First-principles data

Within r²SCAN+rVV10, C20H32Cl2MnN4O12 (P-1) is found to have a formation energy relative to the convex hull of 245 meV/atom, an energy of cohesion of 4.51 eV per atom and a volumetric mass density of 1.64 g/cc.

Within HSE06, Ra3Te2Se (P-3m1) is found to have a theoretical electronic band gap of 2.59 eV.

Within r²SCAN+rVV10, C18H15BrO3 (P-1) is found to have an E_f of -0.15 eV per atom.

Within r²SCAN+U, Sr2FeO4 (I4/mmm) is found to have a saturation magnetic polarisation Js of 0.50 T and a spin polarization at the Fermi level of 100 %.